Calculated properties

According to a tunnelling model on HSE06 + spin-orbit coupling, Se for Si in the film (site 13, with 6 Ti and 1 Si as neighbours) at a contact of amorphous Ti0.50Si0.50 on Si, sample 8 has a log base 10 of the area-specific contact resistance in Ω cm² of -8.95.

At the r2SCAN (CP2K, on a learned potential's structure, basis: TZVP, spin orbit: False) level, Pb migration along Si⁰–Ge–O (Ge replacing Si³⁺) at the Si(001)/SiO$_{2}$ interface under +2.5% strain (model A, entry 1, Si–Si bond length 2.39 Å, Si–O–Si bond angle 118°) shows a final-state energy relative to the initial state of the hop of -1.32 eV.

At the r2SCAN level, a (10$\bar{1}$3) grain boundary in ruthenium with interstitial carbon at both site 1 and site 2 shows an excess volume ΔV/A of 0.509 Å and a specific grain boundary resistance of 0.766 fΩ m².

At the LDA (VASP, on a learned potential's structure, mesh ang: 32) level, the Ru (31$\bar{4}$0) grain boundary with S at interstitial site 1 shows a mean segregation energy ΔE$_{seg}$ per point defect of -2.44 eV.

According to r2SCAN, As substituting for Si in plane 2 (site 2, 4 Si neighbors) at the a-Mo$_{0.33}$Si$_{0.67}$/Si interface, sample 1 has a volume expansion caused by the dopant of 2.87 Å3, a remaining energy difference once the dopant is removed of 0.00074 eV and a magnitude of the irreversible volume change left after dopant removal of 0.20 Å3.

At the CCSD(T) at the basis limit level, the insertion reaction of AlI with the H$_{3}$C–SiH$_{3}$ σ bond shows a barrier to insertion of 171.63 kJ/mol and an energy change of the reaction of -72.66 kJ/mol.

According to kinetic Monte Carlo on r2SCAN (VASP), O$_{ads}$ on Mo(110) (O$_{2}$ dose 81 L, dosing temperature 450 K) has an O* coverage of 0.70 ML.

At the a tunnelling model on HSE06 + spin-orbit coupling level, B substituting for Si in plane 5 (site 2, 4 Si neighbors) at the a-Ti$_{0.50}$Si$_{0.50}$/Si interface, sample 5 shows a log base 10 of the area-specific contact resistance in Ω cm² of -9.27.

According to a tunnelling model on HSE06 + spin-orbit coupling, B in a void of the film (site 3, with 3 Ti, 4 Ge and 1 Si as neighbours) at a contact of amorphous Ti0.50(Si,Ge)0.50 on Si0.5Ge0.5, sample 16 has a log base 10 of the area-specific contact resistance in Ω cm² of -9.15.

At the r2SCAN (VASP, relaxed, k points: 4, spin orbit: False) level, Sb substituting for Si in atomic layer 1 of the interface between amorphous Co$_{0.50}$Si$_{0.50}$ and Si (site 3, coordinated by 4 Co and 2 Si, sample 2) shows an impurity segregation energy from the bulk of -0.93 eV, an electron SBH shift of -0.130 eV and a volume expansion caused by the dopant of 8.56 Å3.

At the r2SCAN level, Al for Si in plane 3 (site 4, with 4 Si as neighbours) at a contact of amorphous Ti0.33Si0.67 on Si, sample 2 shows a volume expansion caused by the dopant of -1.05 Å3, a remaining energy difference once the dopant is removed of 0.00014 eV and a magnitude of the irreversible volume change left after dopant removal of 0.43 Å3.

According to r2SCAN, the S-decorated Mo Σ5(310) grain boundary (one S atom in each of interstitial voids 1 and 3) has a mean segregation energy ΔE$_{seg}$ per point defect of -2.45 eV, a grain boundary energy of -3.15 J/m^2 and an excess volume ΔV/A of 1.89 Å.

According to r2SCAN, a Σ11(113) grain boundary in Ir with Si in hole 1 and B in hole 2 and C in hole 3, in a 2-fold cell has an excess volume ΔV/A of 1.47 Å and a specific grain boundary resistance of 1.237 fΩ m².

According to kinetic Monte Carlo on r2SCAN (VASP), O$_{ads}$ on Ti(0001) (O$_{2}$ dose 870 L, dosing temperature 250 K) has an O* coverage of 1 ML.

According to r2SCAN (VASP, on a learned potential's structure, cutoff ev: 450, mesh ang: 32, semicore: True), the Ru (20$\bar{2}$1) grain boundary with O at interstitial site 2 has a mean segregation energy ΔE$_{seg}$ per point defect of -1.01 eV.

According to r2SCAN (our DFT code, on a learned potential's structure, coarse mesh), a Σ27(115) grain boundary in Cu with substitutional S at the loose site (2-fold supercell) has a mean segregation energy ΔE$_{seg}$ per point defect of -0.75 eV and a grain boundary energy of 0.45 J/m^2.